Simulation summary

When hcp cadmium (+1.6% uniaxial strain along [0001]) is calculated with DFT-PBE, the N(E) within ~0.2 eV of E_F is 0.247 states/eV per atom, the avg. Fermi velocity v_F is 13.50 10⁵ m/s, the direction-averaged Drude plasma frequency is 7.742 eV, the ω_p (basal plane) is 7.705 eV, the intraband plasma frequency ω_p (E ∥ c) is 7.816 eV and the product of resistivity and electron mean free path, averaged over directions is 12.28 10⁻¹⁶ Ω m².